At the r2SCAN level, BaVO3 in P63/mmc, no. 194 shows a density of 5.92 g/cm³, an energy above competing phases of 71 meV/atom, a cohesive energy of 6.01 eV/atom and a states at Fermi level of 0.18 per eV per atom. According to r2SCAN+U, Ac4NiMn3O12 in C2/m, no. 12 has an energy of formation of -2.9 eV/atom.